Simulation summary

Calculations on the recoil ejection of SiF from the surface of fluorine-modified silicon (100) (starting surface: clean, p(2×2) asymmetric dimers, amount added: 1.7 atoms/nm²) (kick along the outward normal to the group SiF as a whole, which has 3 Si-Si bonds to the surface and whose Si lies 1.51 Å below the highest atom, 1.18 nm² cell at 0 K) with r2SCAN+rVV10 on r2SCAN geometries (remark: the same calculation in r2SCAN missed its lab check on differences between elements' cohesive energies) yield an energy required to fully detach neutral SiF without re-optimisation of either fragment of 6.19 eV.